First-principles data

Calculations on Ga5P3As2 (space group R3m) (-4.5% uniaxial strain along [1-100], other dimensions held) with vdW-DF2 yield a m$_{e}$* of 0.17 m_0.

With LDA (VWN), we obtain for the mercury chloride HgCl (space group I4/mmm) ((100) plane strained biaxially by +2%) a m$_{e}$* of 0.74 m_0.

Calculations on InAl2Sb3 (space group P1) (+4.5% uniaxial strain along [001]) with GGA-PBE (remark: doubtful: it relaxed to a cell whose proportions differ from the given one's by over 8%) yield a m$_{e}$* of 0.03 m_0.

Calculations on SrCaSn2O6 (space group P4/mmm) with LDA+U yield a m$_{e}$* of 0.16 m_0.

With GLLB-SC, we obtain for antifluorite K2Se (space group Fm-3m) a m$_{e}$* of 0.41 m_0.

Calculations on ordered Hf$_{0.25}$Zr$_{0.75}$Se$_{2}$ (space group P$\bar{4}$m2) with vdW-DF-cx yield a m$_{e}$* of 0.53 m_0.

Calculations on GaInO3 (space group R-3c) with r²SCAN yield a m$_{e}$* of 0.21 m_0.

In experiments on unstrained TiO2 (anatase, I41/amd), the electron mass is 1 m_e (approximate). With optB88-vdW, we obtain for TiO$_{2}$-B ((010) plane strained biaxially by +2.4%) a m$_{e}$* of 1.95 m_0.

With GGA-PBE, we obtain for a sheet of Bi2Te2Se (+3% biaxial strain in its plane) a m$_{e}$* of 0.09 m_0.

With GGA-PBE, we obtain for LaSnAlTiO6 (space group F-43m) (+1% uniaxial strain along [111]) (remark: doubtful: the cell's symmetry or starting geometry may have kept it from a lower structure) a m$_{e}$* of 1.46 m_0.

Calculations on the scandium indium gallium nitride Sc$_{4}$InGaN$_{6}$ (space group Pm) with GGA-PBEsol yield a m$_{e}$* of 0.44 m_0.

With GGA-PBE, we obtain for HfSiO$_{4}$ (space group C2) a m$_{e}$* of 0.66 m_0.

With GGA-PBE, we obtain for In$_{2}$GeSiO$_{7}$ (space group Cm) ((001) plane strained biaxially by +3.6%) a m$_{e}$* of 0.27 m_0.

With TPSS, we obtain for ZrSiGeO6 (space group P2) a m$_{e}$* of 0.78 m_0.

With GLLB-SC, we obtain for GaAlP2 (space group R3m) a m$_{e}$* of 0.33 m_0.

Calculations on a sheet of InSe (-1.5% biaxial strain in its plane) with GGA-PBE yield a m$_{e}$* of 0.19 m_0.

With PBE+SOC, we obtain for rutile GeO$_{2}$ (under an applied pressure of 12 GPa) a m$_{e}$* of 0.27 m_0.

With GGA-PBEsol, we obtain for In2GaAlN4 (space group Pm) a m$_{e}$* of 0.10 m_0.

With GLLB-SC, we obtain for the lead tin oxide PbSnO$_{2}$ (space group P4mm) (-2% [001] uniaxial strain) a m$_{e}$* of 0.28 m_0.

Calculations on Ag$_{6}$BiSbSe$_{6}$ (space group R3) ([11$\bar{2}$0], [1$\bar{1}$00] shear strain component = +4.5%) with TPSS yield a m$_{e}$* of 0.45 m_0.

With DFT-LDA, we obtain for the tin silicide SnSi$_{11}$ (space group Cm) (-0.75% [001] uniaxial strain) (remark: doubtful) a m$_{e}$* of 0.27 m_0.

With GGA-PBEsol, we obtain for the scandium lead niobium oxide ScPb$_{2}$NbO$_{6}$ (space group Amm2) (-4.5% biaxial (100) strain at constant perpendicular cell length) (remark: doubtful) a m$_{e}$* of 1.03 m_0.

Calculations on Ga2Al2SiO8 (space group Cm) (+1.5% biaxial strain in the (001) plane) with mBJ yield a m$_{e}$* of 0.43 m_0.

With PBE+D3, we obtain for Ba3Mg2HgB3O9F3 (space group R3) (remark: doubtful: the cell isn't fully relaxed) a m$_{e}$* of 0.75 m_0.